Simulation summary

Ir<sub>7</sub>In in Fm-3m, neutral vacancy on the In sublattice, 32-atom cell
functional: DFT (PBEsol)
remark: doubtful
mean density of states in a window of roughly ±0.4 eV centred on E<sub>F</sub>: 0.861 states/eV per atom

MgSeO4 in I-4, (100) surface, 13.5 Å film
functional: N12-SX
theoretical minimum direct energy gap: 5.453 eV

Sr<sub>2</sub>La<sub>4</sub>Sn<sub>3</sub>O<sub>2</sub> in I4/mmm, (101)-oriented surface, 4.8 Å film
functional: vdW-DF-C09
valence band maximum below the vacuum level: 1.73 eV

Na2ZnSiSe4 in I-4, (100) surface, 13.3 Å film
functional: r2SCAN meta-GGA
remark: doubtful: it includes the strain energy of another functional's geometry
E<sub>surf</sub>: 0.30 J/m2

CsVCl6 in F-43m, (110) surface, 10.6 Å film
functional: HISS
theoretical E<sub>gap</sub>: 2.51 eV

CaAuBiSe<sub>3</sub> in P2<sub>1</sub>/m, (010)-oriented surface, 6.0 Å film
functional: DFT (PBEsol)
valence band maximum below the vacuum level: 5.02 eV

RuNi2Al3 in P4/mmm, (101) surface, 8.4 Å film
functional: r2SCAN meta-GGA
E<sub>surf</sub>: 2.60 J/m2

Zn<sub>2</sub>Cr<sub>3</sub>GaSe<sub>8</sub> in R-3m, neutral vacancy on the Zn sublattice, 28-atom cell
functional: r2SCAN meta-GGA
remark: not the ground state; doubtful: the moment doesn't fit the electron count, so bands are partly filled on this k-mesh
cell spin magnetic moment: 16.43 Bohr magnetons
maximum local spin moment: 3.013 Bohr magnetons

Hf<sub>4</sub>ZrN<sub>4</sub> in I4/m, Na substituting for Hf, 1 in 16
functional: HSE06 hybrid DFT
mean density of states in a window of roughly ±0.4 eV centred on E<sub>F</sub>: 0.285 states/eV per atom

In<sub>3</sub>GaAs<sub>4</sub> in P3m1, (11-20)-oriented surface, 6.3 Å film
functional: HISS+SOC
EA: 4.09 eV

Ti<sub>3</sub>Mo<sub>2</sub>Pt in P4/mmm
functional: DFT (PBEsol)
theoretical E<sub>gap</sub>: 0.00 eV

Al2PAs in I-42d, (110) surface, 5.9 Å film
functional: DFT (PBEsol)
E<sub>surf</sub>: 0.96 J/m2

LaYSi<sub>2</sub> in Amm2
functional: rMS-RPBEl
average volume per atom: 23.9 Å³/atom

Hf<sub>4</sub>Ir<sub>3</sub>Cu in I4/mmm, Zr substituting for Hf, 25% Zr
functional: r2SCAN-L
mean density of states in a window of roughly ±0.4 eV centred on E<sub>F</sub>: 0.609 states/eV per atom

YNi<sub>2</sub>Zn<sub>4</sub> in P4<sub>2</sub>/mnm
functional: r2SCAN meta-GGA
formation enthalpy: -0.35 eV/atom

KBS2 in R-3c, Na substituting for K, 1 in 6
functional: PET-OMAD-S (machine-learned potential)
substitution energy: 0.47 eV

Ta<sub>2</sub>Nb<sub>3</sub>VC<sub>3</sub> in P3m1, neutral vacancy on the vanadium sublattice, 36-atom cell, from the pure elements
functional: r2SCAN+SOC
formation enthalpy: 4.62 eV

LaFe<sub>2</sub>C<sub>2</sub> in Fddd
functional: optB88-vdW
mean density of states in a window of roughly ±0.2 eV centred on E<sub>F</sub>: 0.569 states/eV per atom

C15 CaPd<sub>2</sub> in Fd-3m
functional: r2SCAN meta-GGA
lattice parameter along the a axis: 7.680 Å
measured: a = 7.665 Å (C15 Cu2Mg type)

Mg<sub>2</sub>Cd<sub>3</sub>S<sub>4</sub>Se in R3m, (11-20)-oriented surface, 8.2 Å film
functional: DFT (PBEsol)
theoretical minimum direct energy gap: 2.065 eV

Mg<sub>6</sub>CuGa<sub>2</sub> in P-62m, neutral antisite Ga on the Mg sublattice (13-fold site), 27-atom cell
functional: optB86b-vdW
mean density of states in a window of roughly ±0.4 eV centred on E<sub>F</sub>: 0.385 states/eV per atom

Cd<sub>4</sub>Zn<sub>3</sub>SeTe<sub>6</sub> in R3m, P substituting for Te (site 3 of 6), 1 in 18
functional: r2SCAN meta-GGA
lattice parameter along the a axis: 4.421 Å
lattice constant c: 76.57 Å
doped-site bond distance d<sub>avg</sub>, averaged over the 4 nearest neighbours: 2.444 Å
ΔV/V (per-atom volumes): -1.730 %

rubidium hexaiodopalladate(IV) (Rb₂PdI₆) in Fm3̄m, #225, (111) facet, 12.8 Å film
functional: rev-vdW-DF2
EA: 5.34 eV

ScAlGe in C2/m, (100)-oriented surface, 16.4 Å film
functional: HSE06 hybrid DFT
theoretical E<sub>gap</sub>: 0.00 eV